DFT results

We ran r2SCAN+rVV10 on anatase-structured TiO2 ((100) film at +3% biaxial strain, space group Imma, the ideal anatase cell's axes) (remark: this method missed its lab check; r2SCAN+rVV10 missed a lab check of how strain shifts anatase's soft mode) and found that its soft TO mode frequency for E ∥ a is 287 cm⁻¹, its polar soft-mode frequency ωSM along b is 157 cm⁻¹, its wavenumber of the soft transverse optical phonon polarised along c is 319 cm⁻¹, its relative contribution of the soft mode to the lattice dielectric constant along a is 0.70, its fraction of the b-axis ionic permittivity due to the soft mode is 0.96 and its soft-mode dielectric strength normalised to the sum over all polar phonons (E ∥ c) is 0.98.
We ran DFT-LDA on rock-salt MgO with 4 Be for Mg in 16 formula units (one quasi-random cell, (001) film at 0% biaxial strain, space group P1, pseudocubic axes a ≤ b) (remark: the same calculation in r2SCAN+rVV10 missed its lab check; r2SCAN+rVV10 missed a lab check of how strain shifts anatase's soft mode) and found that its soft TO mode frequency for E ∥ a is 387 cm⁻¹, its polar soft-mode frequency ωSM along b is 387 cm⁻¹, its wavenumber of the soft transverse optical phonon polarised along c is 397 cm⁻¹, its relative contribution of the soft mode to the lattice dielectric constant along a is 0.18, its fraction of the b-axis ionic permittivity due to the soft mode is 0.10 and its soft-mode dielectric strength normalised to the sum over all polar phonons (E ∥ c) is 0.08.